Crystal & Space group & Functional & Result \\
\hline
rhombohedral Ba$_2$BiTaO$_6$ & - & r2SCAN & magnetic moment per atom 0.0 μ_B/atom \\
CsCdAs & P6$_3$/mmc & DD-RSH-CAM with spin-orbit coupling & computed smallest vertical gap relative to the band gap E$_g$, both from DD-RSH-CAM 0.00 eV \\